We ran HSE06 on the (11-20) surface of CoAu2CuSn4 (P3m1) (8.2 Å film) and found that its WF is 4.49 eV. When Sc3Zr(110) surface (P4/mmm, tetragonal) (t_film = 9.0 Å) is calculated with HSEsol, the WF is 2.83 eV. When AuIn(10-10) surface (P63/mmc, hexagonal) (t_film = 3.7 Å) is calculated with HISS+SOC, the WF is 4.17 eV. We ran r²SCAN+SOC on IrLi2Si3(10-10) surface (P63/mmc, hexagonal) (t_film = 12.9 Å) and found that its WF is 3.77 eV.